Simulation summary

Ga4AlSb5 (I-4m2); HSE06 hybrid DFT; lattice parameter a: 4.351 Å; cell length c: 30.66 Å; density ρ: 5.234 g cm⁻³; mean NN distance: 2.660 Å; smallest interatomic separation: 2.659 Å
CdZn3S2Se2 (Cm); SOGGA; m_h* (harmonic average over directions): 0.263 m_0
Hf5Zr3C8 (P3m1), vanadium incorporated on the zirconium sublattice (site 2 of 3), on 1 of 9 sublattice sites; DFT (PBEsol); near-Fermi-level density of states (DOS, window half-width ≈ 0.4 eV): 0.211 states/eV per atom
ScBi4SbTe9 (Cm), sheet, 2 layers; HSE06+D3(BJ) (remark: doubtful); ionization potential: 5.67 eV
Ba2SrAg (Pnma); DFT (PBEsol); near-Fermi-level density of states (DOS, window half-width ≈ 0.4 eV): 1.161 states/eV per atom
HfAuIn (Cmcm), (001)-oriented surface, thickness t = 8.4 Å; optB86b-vdW (remark: doubtful: it includes the strain energy of another functional's geometry); surface energy γ: 1.46 J m-2
Cd6HgTe7 (R3m), neutral vacant cadmium site (site 6 of 6), vs. pure elements, 42 atoms/cell; vdW-DF-cx (remark: doubtful: it includes the strain energy of another functional's geometry); defect formation enthalpy ΔH_f: 2.36 eV
Mo2VSnS8 (P3m1), neutral vacant molybdenum site (site 2 of 2), vs. pure elements, 36 atoms/cell; PET-OMat-S (machine-learned potential) (remark: doubtful: it includes the strain energy of another functional's geometry); defect formation enthalpy ΔH_f: 5.85 eV
MnPtNi2 (I-4m2), copper incorporated on the manganese sublattice, on 1 of 8 sublattice sites; DFT (PBEsol); near-Fermi-level density of states (DOS, window half-width ≈ 0.4 eV): 1.269 states/eV per atom; spin polarization ratio near the Fermi energy: 10.30 %; largest atomic spin magnetic moment: 3.107 Bohr magnetons
NbWGe2Si2 (C2/m), (100)-oriented surface, thickness t = 4.1 Å; optB88-vdW; near-Fermi-level density of states (DOS, window half-width ≈ 0.2 eV): 0.832 states/eV per atom
Mg6GaO8 (Fm-3m), neutral magnesium self-interstitial, vs. pure elements, 30 atoms/cell; TPSS (remark: doubtful: it includes the strain energy of another functional's geometry); defect formation enthalpy ΔH_f: -8.14 eV
La4MnOS6 (P63mc); optPBE-vdW (remark: not the ground state); largest atomic spin magnetic moment: 4.180 Bohr magnetons
Pd7Cu5 (C2/m), (100)-oriented surface, thickness t = 7.2 Å; r2SCAN meta-GGA (remark: doubtful: the cells may differ in a second way, such as a distortion that only some of them made, so their differences needn't come from the stated change); near-Fermi-level density of states (DOS, window half-width ≈ 0.2 eV): 1.341 states/eV per atom
La2Rh2In (Cmce); SevenNet-l3i5 (machine-learned potential) (remark: doubtful: it relaxed to a cell whose proportions differ from the given one's by over 8%); compression modulus: 74 GPa
Mg2SiO4 (P-3m1), Pd substituting for Mg (site 1 of 2), 1 in 8; MACE-MPA-0 (machine-learned potential); substitution energy: 6.12 eV
BaZrP2 (R-3m), (11-20)-oriented surface, thickness t = 7.8 Å; DFT (PBEsol); surface energy γ: 0.89 J m-2
GaAl2Te3 (C2/m), atomically thin sheet, layer count 2; HSE06+D3(BJ); ionization potential: 5.38 eV
HfTi3VN5 (Cm), neutral interstitial oxygen, 30-site supercell; rVV10; near-Fermi-level density of states (DOS, window half-width ≈ 0.4 eV): 0.410 states/eV per atom
NiCu2Si (Fmmm); PET-OMat-S (machine-learned potential); volume per atom: 11.5 Å^3/atom
Y2Rh2Zn (C2/c), (100)-oriented surface, thickness t = 14.3 Å; HSE06 hybrid DFT; theoretical bandgap: 0.00 eV
InGa2P2As (P3m1), silicon incorporated on the arsenic sublattice (site 2 of 2), on 1 of 6 sublattice sites; GAM; substitution energy: 1.51 eV
Rh2InSi (P4/mmm); r2SCAN meta-GGA; lattice parameter a: 2.897 Å; cell length c: 6.984 Å
Sc3Ga5N8 (I-4m2); MACE-MPA-0+D3(BJ) (machine-learned potential); compression modulus: 148 GPa
CaPdGa2Ge (I4mm), (100)-oriented surface, thickness t = 4.1 Å; PBEsol+SOC (remark: doubtful: it includes the strain energy of another functional's geometry); surface energy γ: 1.06 J m-2